DFT results

When an O atom (bonded to 2 In and 2 Zn; 3.78 Å from the defect) at interstitial H (charge -1; as H on metal; nearest metals Zn at 1.6 Å, Zn at 2.6 Å, Ga at 2.7 Å, Zn at 3.1 Å and In at 3.1 Å) in low-density amorphous structure of InGaZnO4 at 5.24 grams per cubic centimetre is calculated with HSE06 on r2SCAN geometries (remark: such values missed their lab check; a learned potential made the glass; usually not the lowest form at this charge), the ¹⁷O NMR quadrupolar coupling parameter C_Q is 2.40 MHz.